Calculated properties

Ge(111) with one Cl bonded to every outermost Ge atom, 1.25 nm² surface cell
functional: r2SCAN+rVV10
highest occupied level of the slab's upper half (relative to vacuum): -6.13 eV
lowest unoccupied level of the slab's upper half (relative to vacuum): -5.42 eV

Si3Ge (P-4m2) with V on 6.25% of the Ge sites (7.5×10²⁰ cm⁻³), ordered alloy, periodic array of neutral dopants, at the undoped r2SCAN lattice, no spin-orbit coupling
functional: TASK on r2SCAN geometries
remark: not checked against measurements; the valence band edge is ill-defined
mean energy of the second-lowest majority-spin V d level in the valence band (above the valence band edge): 0.000 eV
bottom of the second-lowest majority-spin V d level in the valence band (above the valence band edge): -0.140 eV
top of the second-lowest majority-spin V d level in the valence band (above the valence band edge): 0.100 eV
filling of the second-lowest majority-spin V d level in the valence band: 7.0 %
share on V of the second-lowest majority-spin V d level in the valence band: 82 %